First-principles data

| compound | space group | method | result |
|---|---|---|---|
| KLiCu2Se2 | P-3m1 | r²SCAN | field gradient Vzz (K) -1.37 ×10²¹ V/m²; field gradient's asymmetry (K) 0.00; quadrupole coupling size (K) 2.00 MHz; highest NQR line (K) 1.00 MHz; field gradient Vzz (Li) 0.018 ×10²¹ V/m²; field gradient's asymmetry (Li) 0.00 |
| AgV(SO4)2 | C2/m | r2SCAN+U | formation energy -1.63 eV/atom |
| Fr2AgSbBr6 | Fm-3m | r2SCAN+rVV10 | field gradient Vzz (Fr) 0.00 ×10²¹ V/m²; field gradient Vzz (Ag) 0.00 ×10²¹ V/m²; field gradient Vzz (Sb) 0.00 ×10²¹ V/m²; field gradient Vzz (Br) 30.8 ×10²¹ V/m²; field gradient's asymmetry (Br) 0.00; quadrupole coupling size (Br) 230 MHz |
| YPd2O4 | I4_1/a | r²SCAN | resistivity times mean free path along worst axis 771 ×10⁻¹⁶ Ω m² |
| C7H7BrO | P2_1 | r2SCAN+rVV10 | electrons per atom (filled shells, C 2p) 2.8; band centre from the valence band top (filled shells, C 2p) -4.69 eV; electrons per atom (filled shells, H 1s) 0.7; band centre from the valence band top (filled shells, H 1s) -5.79 eV; electrons per atom (filled shells, O 2p) 4.8; band centre from the valence band top (filled shells, O 2p) -4.07 eV |
| UCmO4 | R-3m | r2SCAN+U | distance to the next valence band of its spin 0.56 eV |
| HgZnCoF6 | P-31c | r2SCAN+U | electron effective mass 0.49 m_e |
| SbN2H6F5 | Pnma | r2SCAN+rVV10 | field gradient Vzz (Sb) -33.9 ×10²¹ V/m²; field gradient's asymmetry (Sb) 0.10; quadrupole coupling size (Sb) 446 MHz; highest NQR line (Sb) 133 MHz; field gradient Vzz (N) 8.52 ×10²¹ V/m²; field gradient's asymmetry (N) 0.14 |